With rev-vdW-DF2, we obtain for atomic N adsorbed on Mo(110) precovered with 2.7 CH2CHCH2 per nm² (1.12 nm² cell) (remark: this method missed its lab check on clean surfaces) a ΔE_form (ref. NH3(g) and H2(g)) of -0.97 eV and a change in adsorption energy relative to the clean surface (positive = weaker binding) of -0.03 eV. With optB88-vdW//rev-vdW-DF2, we obtain for Al(CH3)2 adsorbate on gamma-TiAl(110) (Al termination) precovered with I at 7.3 nm⁻² (A = 1.37 nm²) (remark: the same calculation in rev-vdW-DF2 missed its lab check on clean surfaces; the surface itself rearranges; the layer rearranges into a lower form than its reference; an adsorbed state may be short-lived; the layer has a lower arrangement that the search missed; the search may have missed a lower arrangement of the layer; may include a further rebuilding of the surface) a formation energy w.r.t. Al(s) + CH4(g) + H2(g) of 0.65 eV. With RPBE//rev-vdW-DF2, we obtain for CCO on CHC-precovered Rh(211) (3.7 CHC/nm²) (A = 1.07 nm²) (remark: the same calculation in rev-vdW-DF2 missed its lab check on clean surfaces) a ΔEf (vs. CH4(g), H2O(g), H2(g)) of 3.67 eV and a change in adsorption energy relative to the clean surface (positive = weaker binding) of 0.37 eV. Calculations on atomic Si adsorbed on Si-terminated NbSi2(10-12) precovered with 13.7 Si per nm² (A = 1.53 nm²) with rev-vdW-DF2 (remark: this method missed its lab check on clean surfaces; the surface itself rearranges; the layer has a lower arrangement that the search missed) yield a ΔE_form (ref. SiH4(g) and H2(g)) of -0.15 eV and a change in adsorption energy relative to the clean surface (positive = weaker binding) of 0.18 eV. With HISS, we obtain for a Ga vacancy near the GaN(0001)/Al2SiO5 interface (3.5 Å deep into the GaN at interface 1 (Ga-face (0001) GaN vs Al2SiO5), site with 4 N neighbours, Fermi energy at the GaN VBM, α-Ga as the Ga reservoir) (remark: one site in one model; a hybrid's energy for a metal is a doubtful reference; not checked against measurements) a formation energy (q = 0) of 7.93 eV, a formation energy (q = -1) of 9.96 eV, a formation energy (q = -2) of 12.29 eV and a formation energy (q = -3) of 15.19 eV. With HSE06+D3(BJ), we obtain for an O vacancy near the interface of amorphous SiO2 on monolayer MoS2 (6.5 Å from interface 2 on the amorphous SiO2 side, site bound to 2 Si, Fermi energy at the valence band edge of the MoS2 monolayer, chemical potential from molecular O2) (remark: one site in one model; not checked against measurements) a formation energy (q = 0) of 5.36 eV. With HISS, we obtain for interstitial oxygen near the interface between amorphous HfO2 and the underlying amorphous In3GaZn2O8 (4.3 Å into the amorphous In3GaZn2O8 from interface 2, bonded to 2 In + 2 Zn at charge +2, bonded to 3 In + 1 Zn at charge -2, Fermi level at the VBM of amorphous In3GaZn2O8, against O2 molecules) (remark: one site in one model; the defect moves or rebonds away from this site; its depth differs with its charge; not checked against measurements) a formation energy (q = +2) of -1.78 eV. Calculations on Mo(NH3)P(PF3)4(ads) on β-Mo2N(001) (Mo/N-term.) with r2SCAN+rVV10//rev-vdW-DF2 (remark: the same calculation in rev-vdW-DF2 missed its lab check) yield a ΔE_form, energy zero set by solid Mo and HF, PH3, NH3 and H2 gases of -13.53 eV. Calculations on a near-interface Si vacancy at nitrided SiO2 on the polar faces of 4H-SiC (3.2 Å into the 4H-SiC from interface 1, the Si face, (0001), of 4H-SiC against nitrided SiO2, at a site bonded to 4 C, Fermi level at the VBM of 4H-SiC, against Si) with HISS (remark: one site in one model; not checked against measurements) yield a formation energy (q = -1) of 9.51 eV, a formation energy (q = -2) of 12.09 eV, a formation energy (q = -3) of 15.24 eV and a formation energy (q = -4) of 18.95 eV. Calculations on SiH2Cl_ad on the Si termination of tetragonal WSi2(112) already bearing F adatoms at an areal density of 12.1 nm⁻² (A = 1.24 nm²) with rev-vdW-DF2 (remark: this method missed its lab check on clean surfaces; the surface itself rearranges; the layer rearranges into a higher form than its reference, and a lower one may exist; the layer has a lower arrangement that the search missed; the search may have missed a lower arrangement of the layer; may include a further rebuilding of the surface) yield a ΔEf (vs. SiH4(g), HCl(g), H2(g)) of -1.10 eV and a change in adsorption energy relative to the clean surface (positive = weaker binding) of 0.60 eV. Calculations on interstitial oxygen near the interface between amorphous ZrO2 and the underlying amorphous SiO2 (on the a-ZrO2 side, 0.6 Å from interface 1, bonds: 2 O at charge +2, 2 Si and 1 Zr at charge -2, Fermi level at the valence band maximum of a-ZrO2, chemical potential from O2 molecules) with hybrid DFT (HSE06) (remark: one site in one model; its depth differs with its charge; not checked against measurements) yield a formation energy (q = +2) of -0.77 eV. With rev-vdW-DF2, we obtain for cyclo[CCHCHCHCHCH] adsorbed on Ru/Si-terminated CsCl-type RuSi(110) precovered with 12.3 Si per nm² (A = 0.97 nm²) (remark: this method missed its lab check on clean surfaces; the surface itself rearranges) a ΔE_form (ref. CH4(g) and H2(g)) of 6.19 eV and a change in adsorption energy relative to the clean surface (positive = weaker binding) of -0.02 eV. Calculations on Hf(NH2)F on Hf/N-terminated HfN(100) with rev-vdW-DF2 (remark: this method missed its lab check) yield an energy of formation from Hf(s), HF(g), NH3(g) and H2(g) of -3.31 eV. With HISS, we obtain for an O vacancy near the interface of ZrO2/SiO2 on Si(001) (2.3 Å into the amorphous SiO2 from interface 3, the second interface of SiO2 with ZrO2, at a site bonded to 2 Si, Fermi level at the VBM of Si, against O2 molecules) (remark: one site in one model; not checked against measurements) a formation energy (q = 0) of 6.05 eV. Calculations on substitutional Zn on an Hf site near the amorphous HfO2/amorphous InGaZnO4 interface (5.5 Å into amorphous HfO2 from interface 2, site bonded to 7 O, EF at the VBM of amorphous InGaZnO4, vs hcp Zn and hcp Hf) with hybrid DFT (HSE06) (remark: one site in one model; a hybrid's energy for a metal is a doubtful reference; not checked against measurements) yield a formation energy (q = 0) of 9.12 eV, a formation energy (q = -1) of 11.36 eV and a formation energy (q = -2) of 12.70 eV. With hybrid DFT (HSE06), we obtain for interstitial oxygen near the interface between amorphous HfO2 and the underlying amorphous InGaZn4O7 (a-HfO2, 0.1 Å from interface 2, 1 O (q = +2) or 2 Hf + 1 In (q = -2) neighbors, EF at a-InGaZn4O7 VBM, chemical potential from the O2 molecule) (remark: one site in one model; the defect moves or rebonds away from this site; its depth differs with its charge; not checked against measurements) a formation energy (q = -1) of 3.33 eV. With rev-vdW-DF2, we obtain for HCOO* on O-precovered Ru(0001), 9.8 O nm⁻² (A = 1.02 nm²) (remark: this method missed its lab check on clean surfaces) a ΔEf (vs. H2O(g), CH4(g), H2(g)) of 0.90 eV and a change in adsorption energy relative to the clean surface (positive = weaker binding) of 0.23 eV. With optB88-vdW//rev-vdW-DF2, we obtain for Ir(cyclo[CH2CH2CHCHCH2CHCHCH])(C5H4Et)/Ir(100) (remark: the same calculation in rev-vdW-DF2 missed its lab check; an adsorbate's ring lies on the surface, and has nearly left its metal) a formation energy w.r.t. Ir(s) + CH4(g) + H2(g) of 11.26 eV. Calculations on interstitial H in amorphous Ga-Sn-O with an Ga/Sn atomic ratio of 1/1 (site average, EF at the conduction-band edge, referenced to ½H2) with HISS (remark: a learned potential made the glass; not checked against measurements; some of its traps are shallow in r2SCAN, and may ionise in a larger cell) yield a defect formation energy, q = -1 of -0.25 eV. Calculations on interstitial O in amorphous In-Zn-O with an In/Zn atomic ratio of 2/1 (site whose q = 0 relaxed structure is a peroxide, In–O distances 2.21 and 2.37 Å to one O and 2.18 and 2.18 Å to its partner, n-type limit with EF at the CBM, ½O2 reservoir) with DD-PBE0 (remark: a learned potential made the glass; not checked against measurements, and a related check on crystals missed; one site in one model; includes a lasting rearrangement of the glass) yield a defect formation energy, q = 0 of 0.64 eV and a defect formation energy, q = -2 of -1.08 eV. With HISS, we obtain for interstitial zinc near the interface between amorphous Al2O3 and the underlying amorphous InGaZn4O7 (4.0 Å into the amorphous Al2O3 from interface 1, bonded to 5 O at charge +2, Fermi level at the VBM of amorphous InGaZn4O7, against hcp Zn) (remark: one site in one model; not converged with the cell's size; a hybrid's energy for a metal is a doubtful reference; not checked against measurements) a formation energy (q = +2) of -6.34 eV. Calculations on SiH3SiHSiH3/CH2CHCH2-covered δ-Ni2Si(100) (b < a < c, Ni-terminated, 2.9 CH2CHCH2/nm²) (A = 1.05 nm²) with r2SCAN+rVV10//rev-vdW-DF2 (remark: the same calculation in rev-vdW-DF2 missed its lab check on clean surfaces; the layer rearranges into a higher form than its reference, and a lower one may exist; an adsorbate has partly split; an adsorbed state may be short-lived) yield a ΔE_form (ref. SiH4(g) and H2(g)) of -2.15 eV. Calculations on aluminum vacancy near the Al2O3/Al0.25Ga0.75N(0001) interface (0.8 Å into the Al0.25Ga0.75N from interface 1, the Ga face, (0001), of Al0.25Ga0.75N against Al2O3, at a site bonded to 3 N + 1 O, Fermi level at the VBM of Al0.25Ga0.75N, against fcc Al) with HISS (remark: one site in one model; a broken-symmetry spin state; a hybrid's energy for a metal is a doubtful reference; not checked against measurements) yield a formation energy (q = 0) of 9.55 eV. Calculations on interstitial H defect near the a-Al2O3/β-Ga2O3 interface with (-201) orientation (0.2 Å into the β-Ga2O3 from interface 1, bonded to 1 O at charge +1, bonded to 3 Al at charge -1, Fermi level at the VBM of β-Ga2O3, against H2 molecules) with DFT (r2SCAN) (remark: one site in one model; not checked against measurements) yield a formation energy (q = +1) of -2.23 eV, a formation energy (q = 0) of 2.63 eV and a formation energy (q = -1) of 4.63 eV.